First-principles data

Formula & System & Functional & Remark & Energy relative to the separated atoms at R = 0.5 Å [eV] & Energy relative to the separated atoms at R = 0.6 Å [eV] & Energy relative to the separated atoms at R = 0.7 Å [eV] & Energy relative to the separated atoms at R = 0.8 Å [eV] & Energy relative to the separated atoms at R = 0.9 Å [eV] & Energy relative to the separated atoms at R = 1 Å [eV] \\
\hline
an isolated pair of neutral C and Sb atoms & lowest electronic state found, relative to the separate atoms & scalar-relativistic PBE0 & not checked against measurements & 661.6 & 375.3 & 221.4 & 136.0 & 86.29 & 55.00 \\